crystal & space group & functional & E_form [eV/atom] \\
\hline
monoclinic In2BaTe3Se & C2 & HSE06 & -0.99 \\